{"formula": "PbZrN2", "sg": "I-42d", "xc": "DFT-r2SCAN", "directionally averaged hole effective mass (harmonic mean) [m0]": 0.689}
{"formula": "MnFeRhGe", "sg": "F-43m", "case": "-0.8% equibiaxial strain in (111)", "xc": "DFT (LDA)", "net magnetization [μB per atom]": 1.01}
{"formula": "Nb5CrMn6", "sg": "Immm", "xc": "DFT-r2SCAN", "density of states within about 0.4 eV of the Fermi energy [states/eV per atom]": 0.642}
{"formula": "PdPtSe4", "sg": "Pca2_1", "xc": "DFT-HSE06", "calculated energy band gap [eV]": 0.00}
{"formula": "Ti3Co8Al", "sg": "P3m1", "xc": "MACE-MPA-0 (machine-learned potential)", "remark": "without LO-TO splitting", "highest-frequency Γ mode without LO–TO splitting [cm-1]": 365}
{"formula": "HfMo2Sn", "sg": "P2_1/m", "xc": "DFT-PBEsol", "density ρ [g/cc]": 11.13, "average nearest-neighbor distance ⟨dNN⟩ [Å]": 2.743, "unit cell dimension a [Å]": 4.516, "unit cell dimension b [Å]": 3.336, "lattice constant c [Å]": 9.943, "β (conventional cell) [deg]": 103.0}
{"formula": "Ca2Rh", "sg": "Pnma", "xc": "PET-OMat-S (machine-learned potential)", "remark": "without LO-TO splitting", "highest-frequency Γ mode without LO–TO splitting [cm-1]": 216}
{"formula": "La2AgGa", "sg": "Fm-3m", "xc": "DFT-HSE06", "calculated energy band gap [eV]": 0.00}